When rhodium thermal ALD on Rh(211), metal precursor [RhCl(CO)2]2, co-reactant O2 (doses: 10 Pa for 2 s then 100 Pa for 10 s, with 5 s purges) is calculated with a mean-field microkinetic model on RPBE//rev-vdW-DF2 (worse than guessing on published processes) (remark: this model missed its lab check; every site acts as a step edge in the model; the model has no sink for the precursor's carbon, so any that stays limits growth; saturation is unsure, as dense layers rebuild the surface; near this end, may be a numerical spike; near this end, growth may be false, as it's under a layer whose volatility is assumed), the lowest temperature of the ALD window (scanned from 50 to 400 °C) is 125 °C.
We ran a mean-field microkinetic model on r2SCAN+rVV10//rev-vdW-DF2 (worse than guessing on published processes) on thermal ALD of Mo on Mo(110) from Mo(C6H6)(CO)3, then O2, then CH3OH (doses: 10 Pa for 2 s then 100 Pa for 10 s then 100 Pa for 10 s, with 5 s purges) (remark: this model missed its lab check; the model has no sink for the precursor's carbon, so any that stays limits growth; saturation is unsure, as dense layers rebuild the surface) and found that its lowest temperature of the ALD window (scanned from 50 to 400 °C) is 250 °C.
We ran a mean-field microkinetic model on optB88-vdW//rev-vdW-DF2 (worse than guessing on published processes) on the IrCp(CO)2/O3 thermal ALD process for Ir on Ir(211) (doses: 10 Pa for 2 s then 100 Pa for 10 s, with 5 s purges) (remark: this model missed its lab check; every site acts as a step edge in the model; the precursor already loosens a ligand as it lands; the model has no sink for the precursor's carbon, so any that stays limits growth; saturation is unsure, as dense layers rebuild the surface; near this end, the cycles swing, perhaps falsely, and their mean is taken) and found that its lowest temperature of the ALD window (scanned from 50 to 400 °C) is 250 °C.
We ran a mean-field microkinetic model on optB88-vdW//rev-vdW-DF2 (worse than guessing on published processes) on an AB-type thermal ALD process for Ru on Ru(10-15) (A = Ru(acac)2(CO)2, B = N2H4) (doses: 10 Pa for 2 s then 100 Pa for 10 s, with 5 s purges, acac: acetylacetonate) (remark: this model missed its lab check; every site acts as a step edge in the model; the precursor already loosens a ligand as it lands; the model has no sink for the precursor's carbon, so any that stays limits growth) and found that its lowest temperature of the ALD window (scanned from 50 to 400 °C) is 375 °C.
We ran a mean-field microkinetic model on r2SCAN+rVV10//rev-vdW-DF2 (worse than guessing on published processes) on thermally driven atomic layer deposition of TiSi2 on TiSi2(111) (C54 phase, Si termination) with the TiF4 half-cycle followed by the SiH2I2 half-cycle (doses: 10 Pa for 2 s then 100 Pa for 10 s, with 5 s purges) (remark: this model missed its lab check; some by-products' volatility is assumed; saturation is unsure, as dense layers rebuild the surface; a dose's limit may be the assumed depth at some temperatures) and found that its lowest temperature of the ALD window (scanned from 50 to 400 °C) is 150 °C.
When thermal ALD of RhSi on Si-terminated MnP-type RhSi(011) (axes b < a < c) from Rh(CH2CHCH2)(CO)2, then SiH4 (doses: 10 Pa for 2 s then 100 Pa for 10 s, with 5 s purges) is calculated with a mean-field microkinetic model on r2SCAN+rVV10//rev-vdW-DF2 (worse than guessing on published processes) (remark: this model missed its lab check; growth from the precursor alone may be false; the model has no sink for the precursor's carbon, so any that stays limits growth), the lowest temperature of the ALD window (scanned from 50 to 400 °C) is 350 °C.